Compound, Functional, Remark, Forward activation barrier from the adsorbed reactant [eV]
dissociation of adsorbed SiSiSi into adsorbed Si2 and Si on Ru(0001), RPBE//rev-vdW-DF2, an adsorbate's atoms are at most weakly bonded to each other, 0.20